Simulation summary

formula, space group, theory, remark, result
P63/mmc NiSb(10-11) on F-43m ZnSe(100), -, r2SCAN+rVV10, this method failed a lab check: work of separation, work of separation 1.02 J/m^2
tetragonal CuGaS2(110) on monoclinic HfS3(001), -, r2SCAN+rVV10, -, work of separation 0.251 J/m^2; shortest interatomic distance across the interface 2.35 Å; dipole potential step across the interface 0.525 eV
"I-42d AgGaSe2(103) on I-42d CuInSe2(103), fit 2", -, r2SCAN+rVV10 with HSE06 band edges, -, valence band offset (AgGaSe2 relative to CuInSe2) -0.323 eV; conduction band offset (AgGaSe2 relative to CuInSe2) 0.324 eV
hexagonal MoSe2(0001) on cubic CaO(100), -, r2SCAN+rVV10, -, work of separation 0.404 J/m^2; shortest interatomic distance across the interface 3.22 Å; dipole potential step across the interface 0.402 eV
hexagonal YCu5(0001) on cubic CdS(111)A, -, r2SCAN+rVV10, this method failed a lab check: work of separation, work of separation 1.89 J/m^2
"hexagonal LiPd(10-10) on body-centered tetragonal In(101), coincidence cell 2", -, r2SCAN+rVV10, -, work of separation 2.47 J/m^2; shortest interatomic distance across the interface 2.65 Å; CPD 0.452 eV
tetragonal Bi2O2Te(112) on hexagonal WSe2(0001), -, r2SCAN+rVV10 with HSE06 band edges, -, valence band offset (Bi2O2Te relative to WSe2) 0.475 eV; conduction band offset (Bi2O2Te relative to WSe2) -0.739 eV
rhombohedral Bi(01-12)/palmierite-type Ba3V2O8(0001) interface, -, r2SCAN+rVV10 with HSE06 band edges, this method failed a lab check: a barrier's change between two metals on one substrate, E_c − E_F at the interface 2.98 eV; E_F − E_v at the interface 2.36 eV
hexagonal Mg(10-10) on monoclinic Zn3Mo2O9(001), -, r2SCAN+rVV10, this method failed a lab check: work of separation, work of separation 2.22 J/m^2
I4/mcm TiSb2(101) on R-3m AgInO2(01-12), -, r2SCAN+rVV10, -, shortest interatomic distance across the interface 1.88 Å; dipole potential step across the interface -0.0728 eV
YMnSi, No. 129, r2SCAN meta-GGA, -, net spin moment 0.00 μB/atom
fcc Pt(111) on tetragonal Ti5Te4(110), -, r2SCAN+rVV10, -, work of separation 2.48 J/m^2; shortest interatomic distance across the interface 2.47 Å; CPD 2.04 eV
P6/mmm BaAg5(11-21) on I41md TaAs(001), -, r2SCAN+rVV10, -, shortest interatomic distance across the interface 2.74 Å; CPD -0.991 eV
MoRe on amorphous HfO2, -, r2SCAN meta-GGA, a learned potential made the glass; this method failed a lab check: effective work function on HfO₂, "Φ_m,eff 3.90 eV"
hexagonal GdInO3(10-10) on cubic AlP(100), -, r2SCAN+rVV10 with HSE06 band edges, 4f levels left out, valence band offset (GdInO3 relative to AlP) -1.94 eV; conduction band offset (GdInO3 relative to AlP) -0.660 eV
tetragonal Nb5Te4(110) on triclinic CaGe2O5(10-1), -, r2SCAN+rVV10, -, shortest interatomic distance across the interface 2.19 Å; dipole potential step across the interface 1.92 eV